r2SCAN gives NbLi7N4 in I-42m a D_calc of 2.78 g/cm3, an energy relative to competing phases of 42 meV atom⁻¹ and a cohesive energy Ec of 3.91 eV/atom.

PBE gives NiTaSi2 in Cmcm a D_calc of 8.83 g/cm3, an energy relative to competing phases of 255 meV atom⁻¹, a cohesive energy Ec of 5.81 eV/atom and a total density of states (TDOS) at EF of 0.52 per eV per atom.

r2SCAN gives V4MnN5 in Cm a D_calc of 6.34 g/cm3, an energy relative to competing phases of 43 meV atom⁻¹, a cohesive energy Ec of 5.74 eV/atom and a total density of states (TDOS) at EF of 0.13 per eV per atom.

r2SCAN predicts that PaSb2 in P4/nmm has a D_calc of 9.59 g/cm3, an energy relative to competing phases of -118 meV atom⁻¹, a cohesive energy Ec of 4.45 eV/atom and a total density of states (TDOS) at EF of 0.78 per eV per atom.